tetragonal Pt5GaP in P4/mmm by G0W0@r2SCAN => τ_e at 2 eV (G₀W₀) 12.9 fs, G₀W₀ IMFP for 2 eV electrons 9.5 nm, G₀W₀ IMFP for 5 eV electrons 2.1 nm, τ_h at 2 eV (G₀W₀) 11.0 fs, G0W0 hole inelastic mean free path at 2 eV 2.92 nm
(110)-oriented cubic BaAuGa surface in P213 by DFT-r2SCAN => surface energy σ 0.7 J/m2
trigonal MnPdTeO6 in P-31c by r2SCAN+U => atomic volume 12 Å3/atom
cadmoindite (cadmium indium sulfide) by AMSET (on r2SCAN's bands) => electron mobility in the photodiode 340.8 cm² V⁻¹ s⁻¹, hole drift mobility in the photodiode 9.5 cm² V⁻¹ s⁻¹